Computed values

[PET-MAD-S 1.6 (machine-learned potential)] KNaInAl [I-4m2]: Na2InAl–K2InAl mixing energy (F-43m endmembers as reference) = 28.52 meV atom⁻¹